Simulation summary

P63/mmc Ta4AlC3(0001) on I4/mcm Mo5Si3(101) was studied in r2SCAN+rVV10, where its work of separation equals 4.60 J/m2, its d_min (film–substrate) equals 2.49 Å and its contact potential difference Φ(film) − Φ(substrate) equals 0.384 eV.
Within r2SCAN, Ag4Cu5 (I4/mmm) is found to have a rigidity modulus of 32 GPa and an E of 88 GPa.